Calculated properties

SrCaPt3Zn in R3m, #160, pressurized to 5 GPa; DFT (PBEsol); volume per atom: 18.0 Å^3/atom
PdNiSn4 in P4/mmm, at 2 GPa; HSE06 hybrid DFT; volume per atom: 20.9 Å^3/atom